NpEu6O12 in R-3, rhombohedral was studied in r2SCAN shifted to the HSE06 gap, where its direct absorption onset at α = 1 μm⁻¹ equals 3.27 eV, its calculated optical absorption onset relative to Eg equals 0.05 eV, its direct absorption onset at α = 10 μm⁻¹ equals 3.28 eV, its linear absorption coefficient (direct transitions, 589 nm) equals 0.00 per μm and its ideal PCE at 0.5 μm absorber thickness (direct transitions only) equals 2.4 %.